| formula | symmetry | system | functional | result |
|---|---|---|---|---|
| LiAlSiS4 | P-42c, no. 112 | - | r2SCAN+rVV10 | bulk modulus 11 GPa |
| Cs2TlAs3P4 | Cc, no. 9 | (001) surface plane | r2SCAN+rVV10 | surface energy 0.2 J/m² |
| Sc18O4N13H | P4/mmm, no. 123 | - | r2SCAN, for the best-conducting or the mean polarisation | energy of the lowest plasmon for the best-conducting or the mean polarisation 2.07 eV |
| intermetallic Pt2HgIn3 | Pn-3m, no. 224 | - | r2SCAN+rVV10 | bulk modulus 112 GPa |
| BaGa2SiS6 | P1, no. 1 | - | r²SCAN | electronic permittivity 5.08; lowest optical vibration at Γ 58 cm⁻¹; highest vibration at Γ, with the longitudinal shift 559 cm⁻¹; mean frequency of the polar vibrations 75 cm⁻¹ |
| Mo2AsTe4 | R-3m | - | HSE06 | calculated least direct gap 1.40 eV |
| intermetallic TiIr2Zn | Fm-3m, no. 225 | - | HSE06 | net moment 0.0 μB per atom |
| YZr2N3 (yttrium zirconium nitride) | P-3m1, no. 164 | (01-13) surface plane | r²SCAN | surface energy 1.8 J/m² |
| Si2TeS3 | P222_1, no. 17 | - | r2SCAN+rVV10 | net moment 0.0 μB per atom |
| cadmium pyroniobate | Fd-3m, no. 227 | - | r2SCANh | net moment 0.0 μB per atom |
| Mn3Ta2O8 (manganese tantalum oxide) | I4_1/a, no. 88 | - | r2SCAN+U | shear modulus 47 GPa; Young's modulus 126 GPa |
| Sm3CuGeS7 | P6_3, no. 173 | - | HSE06 | volume 21 Å³ per atom |
| Fe5B2Bi | I4/mcm | - | r²SCAN | volume 12 Å³ per atom |
| ScCuZnAsP | P3m1, no. 156 | - | r²SCAN | density 5.44 g/cm³; energy above competing phases 4 meV/atom; cohesive energy 3.90 eV/atom |
| Ba2Au3Ga5 | Ibam | - | r²SCAN | plasma energy in r2SCAN 3.66 eV; resistivity at 300 K of a square wire 8 nm wide in r2SCAN 60.5 μΩ cm; phonon-limited resistivity at 77 K by Ziman's formula in r2SCAN 12.72 μΩ cm; Drude lifetime of the electrons at 300 K in r2SCAN 6.2 fs; rise of the phonon-limited resistivity with temperature at 300 K in r2SCAN 0.343 % per K; ratio of the highest to the lowest resistivity by direction in r2SCAN 1.65 |
| α-germanium monotelluride | R3m, no. 160 | - | strained cells' stresses (r2SCAN+rVV10) | longitudinal modulus, as AMSET was given it 75 GPa |
| Nb2VO4 | Cm | - | r2SCAN+U | largest atomic moment 2.20 μB; magnetisation 0.00 T; lead of parallel spins over the best other order -138 meV per magnetic atom |
| CaAl4As4 (calcium aluminum arsenide) | P3m1, no. 156 | - | r²SCAN | net moment 0.0 μB per atom |
| HgAl2O4 (mercury aluminum oxide) | Fd-3m, no. 227 | - | r²SCAN | density 6.99 g/cm³; energy above competing phases 103 meV/atom; cohesive energy 5.09 eV/atom |
| NiB4O7 | Cmcm | - | r2SCAN+U | density 3.97 g/cm³; energy above competing phases 5 meV/atom |
| LaCuTeSe | P21/c | - | r2SCAN+rVV10 | lattice thermal conductivity in its best direction at 300 K by the Boltzmann equation in r2SCAN 2.42 W/(m K) |
| KBa2V4Si2N11 | P4bm | (110) surface | r²SCAN | ionization potential 3.2 eV |
| intermetallic TiW | Fd-3m, no. 227 | - | r²SCAN | density 11.93 g/cm³; cohesive energy 6.34 eV/atom; states at Fermi level 1.38 per eV per atom |
| (ClO2)PF6 | C2/c | - | BSE on r2SCAN | linear dichroism of the Cl K edge 1.38 Mb; depth of the Cl K edge's first peak under the conduction band by the Bethe-Salpeter equation 6.1 eV |
| Sc3ON | R-3, no. 148 | - | r²SCAN | energy of formation -2.0 eV per atom |
| Pb2Be4O7 | P63mc | - | PBEsol | bulk modulus 166 GPa |
| CuPd3O4 (copper palladium oxide) | Pmna, no. 53 | temperature: 300 | HSE06 | share of the heat-carrying phonons' scattering that is by four-phonon collisions at 300 K by the Boltzmann equation in HSE06 6.7 %; free path beyond which half of the heat is carried at 300 K by the Boltzmann equation in HSE06 212.2 nm |
| ErMg2S3 (erbium magnesium sulfide) | P-3m1, no. 164 | - | r²SCAN | energy of formation -1.8 eV per atom |
| LuVIr2Sb2 (lutetium vanadium iridium antimonide) | I-42d, no. 122 | - | Slack's formula on r2SCAN's elastic constants | lattice thermal conductivity at 300 K by Slack's formula 5.7 W/(m K) |
| Zr2CN | R-3m | - | r²SCAN | shear modulus 180 GPa; Young's modulus 436 GPa |
| intermetallic MnNiAl4 | P1, no. 1 | - | r²SCAN | calculated band gap 0.0 eV |
| ZrTaAsS | P3m1, no. 156 | (01-13) surface plane | r2SCAN+rVV10 | surface energy 2.2 J/m² |